HSE run on Cd3STe2 (#44), (100) face, slab thickness = 11.1 Å finished: electron affinity = 3.80 eV